orthorhombic Cs2Pb2O3 in Cmcm, No. 63 was studied in r²SCAN+rVV10, where its atomic volume equals 26.2 Å^3/atom.